Calculated properties

Task: estimate the r²SCAN result for rhodium diffusing by the vacancy mechanism in RuTi intermetallic (Pm-3m) (on Ru's site, paired with a vacancy of Ru) (remark: this method missed its lab check; an upper bound).
Answer: activation energy of diffusion at a fixed vacancy concentration 4.17 eV

Q: What does optB88-vdW//rev-vdW-DF2 give for SiHCl₃ on Si-terminated PtSi(011) (cell axes b < a < c) pre-covered with 17.7 Pt/nm² (1.58 nm² cell) (remark: the same calculation in rev-vdW-DF2 missed its lab check on clean surfaces; an adsorbed state may be short-lived; it may split as it lands; it binds differently on the clean surface)?
A: The change in adsorption energy from the clean surface (positive if weaker) is -0.24 eV.

Task: estimate the dielectric-dependent r2SCAN hybrid on r2SCAN geometries result for Ga-site Cu impurity at the Lomer edge dislocation with P core in gallium phosphide GaP (F-43m) (Burgers vector 1/2⟨110⟩, line along ⟨110⟩, glide plane (001), core structure: 5/7 ring, one defect per 15.4 Å of line) (remark: the same calculation in r2SCAN missed its lab check in Si; includes the potential of a charged line, which depends on the cell; the crystal between the cell's cores is strongly sheared).
Answer: binding energy to the dislocation (positive if they attract, charge -2) 1.35 eV

Task: estimate the BEEF-vdW on rescaled rev-vdW-DF2 geometries result for H in place of one Ni atom 3.8 Å below the Ni-terminated δ-Ni2Si(100) surface (axes b < a < c, H sits at the side of the vacancy, whose formation is included) (remark: the same calculation in rev-vdW-DF2 missed its lab check on pure metals; the clean slab may be magnetic).
Answer: substitution energy (H taken from gaseous ½ H2, Ni returned to ferromagnetic solid Ni) 2.03 eV

Q: What does r2SCAN+rVV10 give for the reaction Ta-O-H* + TiCl4 → Ta-O-TiCl3* + HCl (next cycle's ligand exchange; following O-H* + TaCl5 → O-TaCl4* + HCl and then O-TaCl4* + H2O → O-TaCl3(OH)* + HCl and then O-TaCl3(OH)* + H2O → O-TaCl2(OH)2* + HCl and then O-TaCl2(OH)2* + H2O → O-TaCl(OH)3* + HCl and then O-TaCl(OH)3* + H2O → O-Ta(OH)4* + HCl; the grafted Ta is bonded to one O and one OH of the surface) on α-cristobalite SiO2(101) with 4.9 single silanols per nm² (1.63 nm² cell)?
A: The length of the new Ti-O bond in the product is 1.82 Å.

Q: What does r2SCAN-D4//ωB97X-D3(BJ) give for the reactant complex of the gas-phase ligand exchange Sb(N(CH3)2)3 + AlCl3 → Sb(N(CH3)2)2Cl + Al(N(CH3)2)Cl2 (singlet) (remark: not checked against measurements)?
A: The enthalpy at 298 K relative to the separated reactants is -180.6 kJ/mol.

Q: What does r²SCAN give for the complex formed by a magnesium-for-silicon substitution and a fluorine interstitial defect (Mg_Si–Fᵢ) in 4H-SiC (4H polytype, charge +1, C1 but nearly Cs symmetry, local vibrational mode: the 3rd highest of 5, mostly of atoms other than the defect's F and Mg, in a phonon gap) (remark: its lab check passed, but had no case like this; the ground state's spin is unsure)?
A: The isotope shift of the harmonic wavenumber (²⁶Mg in place of ²⁴Mg at the defect's Mg) is -1.1 cm-1.

Q: What does rev-vdW-DF2 give for an ordered monolayer of the phosphonic acid C6H7O3P (R-PO(OH)2 → RPO3H* + ½ H2, R = phenyl) on clean palladium (111) surface (4.36 molecules per nm², 2 per cell) (remark: this kind of calculation missed its lab check; r2SCAN+rVV10's magnetism here may be an artefact; without spin, though the layer may be magnetic)?
A: The monolayer thickness (from the uncoated surface's top atom to the molecules', not counting H) is 7.3 Å.

Task: estimate the optB88-vdW//rev-vdW-DF2 result for Al(N(CH3)2)(iPr-amd) adsorbed on Al/Cu-terminated η2-CuAl(001) (axes b < c < a) (iPr-amd: N,N'-diisopropylacetamidinate) (remark: the same calculation in rev-vdW-DF2 missed its lab check).
Answer: formation energy (against Al(s), CH4(g), NH3(g) and H2(g)) 4.89 eV

Q: What does r²SCAN give for a Si dangling bond (backed by two O and one Si) with added Cl near the interface of SiO2 on Si(001) (model 2) (0.9 Å into the amorphous SiO2 from interface 1) (remark: one site in one model; shallow levels aren't counted; a lower structure may be missing)?
A: The stable charge across the gap of Si is 0.00 e.

Q: What does LAK with a full core hole on r2SCAN geometries give for an O atom (of a hydroxyl; neighbours Ga at 1.84 Å (which has 4 O), Zn at 2.05 Å (4 O); H at 0.981 Å; 0.98 Å from the defect) at interstitial H (charge +1; as a hydroxyl; nearest metals Ga at 2.4 Å, Zn at 2.5 Å, Ga at 3.1 Å, Ga at 3.2 Å and Ga at 3.3 Å) in amorphous In-Ga-Zn oxide (In:Ga:Zn = 1:4:1) (1 eV broadening, energy scale calibrated to ZnO's measured peak) (remark: such values missed their lab check; a learned potential made the glass; includes a lasting rearrangement of the glass)?
A: The onset of the O K-edge absorption (where the cross-section reaches 0.25 Mb) is 533.91 eV, the centroid of the O K-edge absorption (over 528 to 548 eV) is 539.37 eV, the peak energy of the O K-edge absorption (1st of 2 peaks) is 537.1 eV and the peak energy of the O K-edge absorption (2nd of 2 peaks) is 545.7 eV.

Task: estimate the r2SCAN on HSE06 geometries result for a hafnium-for-yttrium substitution (Hf_Y) in cubic Y₂O₃ (charge 0, spin 1/2, on the Y site with 6 O at a mean 2.28 Å, about C1 symmetry, nucleus: O with 1 Hf at 2.06 Å and 3 Y at 2.30 to 2.37 Å, 2.37 Å from the atom with the most spin).
Answer: quadrupole coupling eQVzz/h of ¹⁷O -1.01 MHz and net spin on the atom (in its Voronoi cell) 0.058 electrons